Calculated properties

When monoclinic ZrPtS₄ (P2/m) is calculated with LDA (VWN), the m_e* is 0.40 mₑ. We ran DFT-PBEsol on ilmenite TiFeO₃ (R3̄) (uniaxial strain ε = +2% along [0001]) and found that its net magnetization is 0.8 μ_B/atom. We ran DFT-PBE on CoNiAs2 (P-3m1) (-1.6% uniaxial strain along [11-20]) and found that its DOS near E_F (about ±0.2 eV) is 0.673 states/eV per atom, its Fermi velocity averaged over the Fermi surface is 4.338 10⁵ m/s, its E_strained − E_unstrained is 1.354 meV atom⁻¹ and its uniaxial tensile stress (negative in compression) is -2.014 GPa. We ran GW (G0W0 from PBE) on ZrHfO4 (Cmmm) and found that its theoretical minimum vertical band gap is 5.274 eV.